DFT results

formula, space group, case, theory, remark, formation energy in the -1 charge state with the Fermi level at the valence band maximum [eV]
potassium gold phosphide (K5AuP2), "P63/mmc, hexagonal", "potassium vacancy, 4f site at (1/3, 2/3, 0.05), at the chemical potential limit minimizing the defect formation energy", r2SCAN+rVV10 with HSE06 band edges, further charges may be stable, 1.10